[a mean-field microkinetic model on optB88-vdW//rev-vdW-DF2 (worse than guessing on published processes)] thermal ALD of Pt on Pt(111) from PtF6, then NH3, then H2, doses: 10 Pa for 2 s then 100 Pa for 10 s then 100 Pa for 10 s, with 5 s purges (remark: this model missed its lab check; saturation is unsure, as dense layers rebuild the surface): ALD window lower temperature limit, 50–400 °C scan = 50 °C, T_max of the ALD window (temperature scan from 50 to 400 °C) = 175 °C